- orthorhombic plumbic oxide in Pnma, hydrogen at the oxygen position (4-fold site), 1 of 16 replaced: HSE substitution energy E_sub 1.5 eV
- RbLi2F3 in I4/mmm: GGA-PBEsol polycrystalline shear modulus in the Voigt-Reuss-Hill approximation 17.75 GPa, VRH-averaged elastic modulus E 47.52 GPa, single-crystal elastic constant C11 76.58 GPa, single-crystal elastic constant C12 73.81 GPa, single-crystal elastic constant C13 15.42 GPa
- Zr6CO2, slab model of the (10-10) surface, ~15 Å thick, indexed on the ordered crystal's axes: LDA calculated bandgap 0.0 eV
- monoclinic Al3As2Sb in Pm, neutral antimony vacancy defect (site 1 of 2), simulation box of 48 atoms: r²SCAN calculated largest Eg near the Fermi energy 0.467 eV, calculated HOMO-LUMO gap 0.403 eV
- MnFeSi2 in P21, (100) surface, 8.9 Å film: HSE (remark: doubtful: it includes the strain energy of another functional's geometry) E_surf 1.3 J m-2
- hexagonal SnPt2Sc in P63/mmc, zinc at the tin position, 1 of 8 replaced: GGA-PBEsol (remark: doubtful) substitution energy E_sub 0.4 eV
- tetragonal AlIn8 in I4/mmm: HSE (remark: doubtful: it includes the strain energy of another functional's geometry) formation energy 0.1 eV per atom
- Heusler NbNi2Ga in Fm-3m: MS1 N(E) within ~0.2 eV of EF 0.550 states/eV per atom, mean carrier speed at the Fermi energy 3.761 10⁵ m/s
- monoclinic magnesium metavanadate in C2/m, selenium at the vanadium position, 1 of 6 replaced: GGA-PBEsol total spin moment ms of the cell 1 μ_B, maximum spin magnetic moment on a single atom 0.113 μ_B
- monoclinic CdCu2GeSe2Te2 in C2, lead at the germanium position, 1 of 4 replaced: r²SCAN+rVV10 substitution energy E_sub 0.3 eV
- tetragonal Mo3VTa2 in P4/mmm: HSE calculated bandgap 0.0 eV
- LaOH in R-3m: HSE calculated largest Eg near the Fermi energy 4.139 eV, calculated HOMO-LUMO gap 4.139 eV
- tetragonal strontium hafnium oxide in P4/mbm: DD-r²SCANH energy at which optical absorption first reaches 10 per micrometre 7.058 eV, reflectivity at 589 nm 10.51 %, 589 nm refractive index 1.959, absorption index k at 589 nm 0.000, 193 nm refractive index 2.371, absorption index k at 193 nm 0.003
- triclinic Cu3Na3P2Se8 in P1: GGA-PBEsol (remark: doubtful) mh* (harmonic average over directions) 0.854 m0
- CoAg2CuSn4 in P2/m: LDA N(E) within ~0.4 eV of EF 0.530 states/eV per atom
- hexagonal CuKTe in P63/mmc: mBEEF calculated smallest direct gap 0.979 eV
- monoclinic CdCu2GeS3Se in Cm: HSE calculated smallest direct gap 1.456 eV
- tetragonal HgTl2SiTe4 in I-42m, neutral mercury vacancy defect, simulation box of 32 atoms: GGA-PBEsol (remark: doubtful: the moment doesn't fit the electron count, so bands are partly filled on this k-mesh) total spin moment ms of the cell 0.802 μ_B, maximum spin magnetic moment on a single atom 0.066 μ_B
- monoclinic AuRb3KBr2Cl in Pm: PET-OMAD-S (machine-learned potential) polycrystalline shear modulus in the Voigt-Reuss-Hill approximation 7.12 GPa, VRH-averaged elastic modulus E 18.19 GPa, max. Γ phonon freq. (computed cell) 115.6 cm^-1, enthalpy of mixing ΔH_mix from the P2/m end members Rb4AuBr2Cl and K4AuBr2Cl 3.240 meV/atom, polycrystalline Poisson's ratio ν (Hill average) 0.278, polycrystalline P-wave velocity 2.477 km/s
- cubic elemental iron in Fm-3m, (001) slab, 10.2-Å-thick slab: LDA (remark: doubtful) total magnetic moment per atom 1.1 Bohr magnetons per atom
- orthorhombic InCu5 in Cmmm, (100) slab, 3.8-Å-thick slab: PET-OMAD-S (machine-learned potential) E_surf 1.4 J m-2
- TiVW in P4/nmm, (100) surface, 6.2 Å film: GGA-PBEsol calculated bandgap 0.0 eV
- orthorhombic GaTa4Te2Se2S4 in Imm2: PET-MAD-S 1.6 (machine-learned potential) ΘD (elastic) 181.3 K
- orthorhombic CuSr2F6 in Cmce, neutral copper vacancy defect, simulation box of 36 atoms: r²SCAN (remark: doubtful: the moment doesn't fit the electron count, so bands are partly filled on this k-mesh) total spin moment ms of the cell 3.896 μ_B, maximum spin magnetic moment on a single atom 1.077 μ_B